Simulation summary

The reaction Hf(MeCp)2Me(OMe) → Hf(MeCp)2(OMe)* + Me* (Hf(MeCp)2Me(OMe) = methoxo(methyl)bis(methylcyclopentadienyl)hafnium) at a full inhibitor layer of butanethiol (bound by BuSH → C4H9S* + ½ H2; 6.1 per nm²), less one molecule per cell, on bare Cu(111) surface (1.48 nm² cell, gas at 10 Pa) was studied in transition-state theory on optB88-vdW//r²SCAN+rVV10 (remark: not checked against measurements; a lower path may exist; a surface atom is drawn up, over an unknown barrier; an unconfirmed saddle; with estimated vibrations), where its Arrhenius Ea of the reaction from the adsorbed state at 250 °C equals 2.76 eV, its log10 of the rate constant from the adsorbed state in s⁻¹ at 250 °C equals -15.0 and its log10 of the forward rate per site in s⁻¹ at 250 °C, ignoring the reverse reaction equals -21.7.

Within transition-state theory on HSE06-D3(BJ)//r²SCAN+rVV10, the reaction O-H* + InMe3 → O-InMe2* + CH4 (InMe3 = trimethylindium) on amorphous SiO₂ film surface with an areal OH density of 4.1/nm² (1.45 nm² cell, gas at 10 Pa) (remark: r2SCAN+rVV10 missed its lab check on sticking probabilities; one patch of a glass that a learned potential made; the slab has a lower form) is found to have an Arrhenius Ea of the reaction from the adsorbed state at 250 °C of 0.11 eV, a log10 of the rate constant from the adsorbed state in s⁻¹ at 250 °C of 11.6, a base-10 logarithm of the reverse rate coefficient in s⁻¹ at 250 °C of -2.3 and a log10 of the reaction probability per surface collision at 250 °C of -0.2.

Within transition-state theory on optB88-vdW//r²SCAN+rVV10, the reaction N-H* + Ru(EtCp)2 → N-Ru(EtCp)* + EtCpH (Ru(EtCp)2 = bis(ethylcyclopentadienyl)ruthenium) at a full inhibitor layer of 1,2,4-triazole (bound by triazole + NH2* → C2H2N3* + NH3; 3.4 per nm²) on amorphous Si₃N₄ surface with 4.3 NH₂ nm⁻² and 4.3 NH nm⁻² (1.16 nm² cell, gas at 10 Pa) (remark: not checked against measurements; its edge-sharing tetrahedra may be unusually reactive; one patch of a glass that a learned potential made; the slab has a lower form; with estimated vibrations) is found to have an Arrhenius Ea of the reaction from the adsorbed state at 250 °C of 3.01 eV, a log10 of the rate constant from the adsorbed state in s⁻¹ at 250 °C of -16.1, a base-10 logarithm of the reverse rate coefficient in s⁻¹ at 250 °C of 2.4, an Ea for desorption of the gaseous product (Arrhenius, 250 °C) of 0.86 eV, a base-10 logarithm of the product desorption rate constant in s⁻¹ at 250 °C of 10.2 and a log10 of the reaction probability per surface collision at 250 °C of -25.0.

Within transition-state theory on ωB97M-V//r²SCAN+rVV10, the reaction C5H7O2* + H2 → Hacac + H* at a full inhibitor layer of acetylacetone (enol) (bound by Hacac + OH* → C5H7O2* + H2O; 3.0 per nm²) on hydroxylated m-ZrO₂(1̄11) surface (4.5 bridging OH/nm²) (1.33 nm² cell, gas at 10 Pa) (remark: r2SCAN+rVV10 missed its lab check on layers' densities and losses) is found to have an Arrhenius Ea of the reaction from the adsorbed state at 250 °C of 2.35 eV, a log10 of the rate constant from the adsorbed state in s⁻¹ at 250 °C of -10.9, a base-10 logarithm of the reverse rate coefficient in s⁻¹ at 250 °C of 12.4, an Ea for desorption of the gaseous product (Arrhenius, 250 °C) of 0.69 eV, a base-10 logarithm of the product desorption rate constant in s⁻¹ at 250 °C of 12.3 and a log10 of the reaction probability per surface collision at 250 °C of -24.9.

Within transition-state theory on r²SCAN+rVV10, the reaction O-H* + butanal → O-(butanal·H)* on amorphous WO₃ with an OH density of 4.1 nm⁻², as a model of native W oxide (1.46 nm² cell, gas at 10 Pa) (remark: this method missed its lab check on sticking probabilities; one patch of a glass that a learned potential made) is found to have an Arrhenius Ea of the reaction from the adsorbed state at 250 °C of 0.50 eV, a log10(ν / s⁻¹) of the reaction out of the adsorbed state at 250 °C of 11.7, a log10 of the rate constant from the adsorbed state in s⁻¹ at 250 °C of 6.9, a base-10 logarithm of the reverse rate coefficient in s⁻¹ at 250 °C of 11.8 and a log10 of the forward rate per site in s⁻¹ at 250 °C, ignoring the reverse reaction of 3.2.

Within transition-state theory on r²SCAN+rVV10, the reaction CoCp2 → C10H9Co* + H* (by C-H scission; CoCp2 = bis(cyclopentadienyl)cobalt) on bare W(110) surface (1.13 nm² cell, gas at 10 Pa) (remark: this method missed its lab check on sticking probabilities; the adsorbed molecule has a nearly broken bond) is found to have an Arrhenius Ea of the reaction from the adsorbed state at 250 °C of 0.43 eV, a log10(ν / s⁻¹) of the reaction out of the adsorbed state at 250 °C of 13.4 and a log10 of the rate constant from the adsorbed state in s⁻¹ at 250 °C of 9.2.

The reaction O-H* + HfCp2Me2 → O-Hf(C5H5)2Me* + CH4 (HfCp2Me2 = bis(cyclopentadienyl)dimethylhafnium) at a full inhibitor layer of trimethoxy(propyl)silane (bound by Si(nPr)(OMe)3 + H* → SiC5H13O2* + CH4O; 2.5 per nm²) on amorphous HfO2 with 6.7 OH per nm² (1.19 nm² cell, gas at 10 Pa) was studied in transition-state theory on optB88-vdW//r²SCAN+rVV10 (remark: not checked against measurements; from a constrained structure, not a true saddle; one patch of a glass that a learned potential made; with estimated vibrations), where its Arrhenius Ea of the reaction from the adsorbed state at 250 °C equals 3.86 eV, its log10 of the rate constant from the adsorbed state in s⁻¹ at 250 °C equals -25.9 and its log10 of the reaction probability per surface collision at 250 °C equals -36.2.

The reaction [C6H13S]* + Mo(CO)6 → [C6H13S]Mo(CO)5* + CO at a full inhibitor layer of hexanethiol (bound by HexSH + OH* → C6H13S* + H2O; 4.5 per nm²) on amorphous Al2O3 with 7.2 OH per nm² (1.11 nm² cell, gas at 10 Pa) was studied in transition-state theory on ωB97M-V//r²SCAN+rVV10 (remark: not checked against measurements; from a constrained structure, not a true saddle; one patch of a glass that a learned potential made; the slab has a lower form; with estimated vibrations), where its Arrhenius Ea of the reaction from the adsorbed state at 250 °C equals 3.11 eV, its log10 of the rate constant from the adsorbed state in s⁻¹ at 250 °C equals -17.7, its base-10 logarithm of the reverse rate coefficient in s⁻¹ at 250 °C equals -2.9 and its log10 of the reaction probability per surface collision at 250 °C equals -30.7.

The reaction [C4H9O3P]H* + MoOCl4 → [C4H9O3P]MoOCl3* + HCl at a full inhibitor layer of butylphosphonic acid (bound by BuPO3H2 → PC4H10O3* + ½ H2; 5.9 per nm²) on bare Mo(110) surface (1.54 nm² cell, gas at 10 Pa) was studied in transition-state theory on r²SCAN+rVV10 (remark: not checked against measurements; each molecule is taken to wait as the bound ion; from a constrained structure, not a true saddle; its electronic state is in doubt; the adsorbed precursor is ionized, so this holds only at about one per cell; with estimated vibrations), where its Arrhenius Ea of the reaction from the adsorbed state at 400 °C equals 5.05 eV, its log10(ν / s⁻¹) of the reaction out of the adsorbed state at 400 °C equals 12.2 and its log10 of the rate constant from the adsorbed state in s⁻¹ at 400 °C equals -25.6.

Within transition-state theory on HSE06-D3(BJ)//r²SCAN+rVV10, the reaction O-H* + Hf(NMe2)4 → O-Hf(NMe2)3* + HNMe2 (Hf(NMe2)4 = tetrakis(dimethylamido)hafnium) at a full inhibitor layer of aniline (bound by aniline + OH* → C6H6N* + H2O; 2.7 per nm²) on amorphous MoO3 with 4.1 OH per nm² (a model of molybdenum's native oxide) (1.46 nm² cell, gas at 10 Pa) (remark: not checked against measurements; a structure isn't fully relaxed; from a constrained structure, not a true saddle; its electronic state is in doubt; one patch of a glass that a learned potential made; with estimated vibrations) is found to have an Arrhenius Ea of the reaction from the adsorbed state at 250 °C of 1.54 eV, a log10 of the rate constant from the adsorbed state in s⁻¹ at 250 °C of -1.7, a base-10 logarithm of the reverse rate coefficient in s⁻¹ at 250 °C of -10.4 and a log10 of the reaction probability per surface collision at 250 °C of -4.5.

The reaction SiMe(NMe2)3 → SiMe(NMe2)2* + NMe2* (SiMe(NMe2)3 = tris(dimethylamino)(methyl)silane) on bare TiN(100) (1.16 nm² cell, gas at 10 Pa) was studied in transition-state theory on optB88-vdW//r²SCAN+rVV10 (remark: r2SCAN+rVV10 missed its lab check on sticking probabilities), where its Arrhenius Ea of the reaction from the adsorbed state at 250 °C equals 0.59 eV, its log10 of the rate constant from the adsorbed state in s⁻¹ at 250 °C equals 6.2, its base-10 logarithm of the reverse rate coefficient in s⁻¹ at 250 °C equals 7.8 and its log10 of the forward rate per site in s⁻¹ at 250 °C, ignoring the reverse reaction equals 0.0.

The reaction MoO2Cl2 → MoO2Cl* + Cl* at a full inhibitor layer of (dimethylamino)trimethylsilane (bound by SiMe3(NMe2) → SiC5H14N* + ½ H2; 1.9 per nm²) on bare Ru(0001) surface (1.57 nm² cell, gas at 10 Pa) was studied in transition-state theory on optB88-vdW//r²SCAN+rVV10 (remark: not checked against measurements; a lower path may exist; from a constrained structure, not a true saddle; the inhibitors move aside, over an unknown barrier; the rate leaves out the wait in a deeper state, so may be far too fast; the top may be a constrained point on the way into the layer; with estimated vibrations), where its Arrhenius Ea of the reaction from the adsorbed state at 400 °C equals 0.36 eV, its log10 of the rate constant from the adsorbed state in s⁻¹ at 400 °C equals 10.4, its base-10 logarithm of the reverse rate coefficient in s⁻¹ at 400 °C equals -2.1 and its log10 of the reaction probability per surface collision at 400 °C equals -0.7.

The reaction MoO2Cl2 → MoO2Cl* + Cl* at a full inhibitor layer of ethanol (bound by EtOH → C2H5O* + ½ H2; 4.2 per nm²), less one molecule per cell, on bare Pt(111) (1.67 nm² cell, gas at 10 Pa) was studied in transition-state theory on optB88-vdW//r²SCAN+rVV10 (remark: not checked against measurements; a lower path may exist; from a constrained structure, not a true saddle; the top may be a constrained point on the way into the layer; with estimated vibrations), where its Arrhenius Ea of the reaction from the adsorbed state at 400 °C equals 1.01 eV, its log10 of the rate constant from the adsorbed state in s⁻¹ at 400 °C equals 6.0, its base-10 logarithm of the reverse rate coefficient in s⁻¹ at 400 °C equals 6.2 and its log10 of the forward rate per site in s⁻¹ at 400 °C, ignoring the reverse reaction equals -0.5.